{"compound": "Mo/Ta(110) (single adatom, 1.5% biaxial compression)", "method": "r2SCAN+rVV10", "distance to the nearest Ta atom (at the easiest hop's saddle) [Å]": 2.42, "height above the clean surface's outermost atom (at the easiest hop's saddle) [Å]": 1.82, "Bader charge (at the easiest hop's saddle) [e]": -0.40, "magnitude of its Hirshfeld spin moment (at the easiest hop's saddle) [μB]": 0.74}
{"compound": "a single Nb adatom on bare θ-TaN(0001), ending in Ta", "method": "rev-vdW-DF2", "distance to the nearest Ta atom (at the easiest hop's saddle) [Å]": 2.60, "height above the clean surface's outermost atom (at the easiest hop's saddle) [Å]": 2.07, "Bader charge (at the easiest hop's saddle) [e]": 0.04, "magnitude of its Hirshfeld spin moment (at the easiest hop's saddle) [μB]": 1.21}